First-principles data

Task: estimate the r²SCAN result for Mg substituting for Ag (site 3 of 3) in Ag5Cu2 (I4/mmm) (1 in 25).
Answer: substitution energy -0.5 eV

Q: What does r2SCAN+rVV10 give for Zn substituting for B in BaB2VO6 (R-3) (site fraction 1/8)?
A: The substitution energy is 4.0 eV.